Simulation summary

the study of doping limits (r2SCAN, against HSE06's band edges) run on Cs2SiSe3 (space group C2/m) finished: depth of the n-type pinning level below the bottom of the conduction band = 0.47 eV
the study of doping limits (r2SCAN+rVV10, against HSE06's band edges) run on Ba11Te3Se6F4 (space group R-3m) finished: depth of the n-type pinning level below the bottom of the conduction band = -1.28 eV
the study of doping limits (r2SCAN+rVV10, against HSE06's band edges) run on BeInGaTe4 (space group I-4) finished: depth of the n-type pinning level below the bottom of the conduction band = 0.49 eV, p-type Fermi-level pinning energy above the valence-band maximum = 0.42 eV